Computed values

trigonal GeSi3C3Sn (P3m1) by PBE -> lattice constant a 3.396 Å, lattice constant c 11.48 Å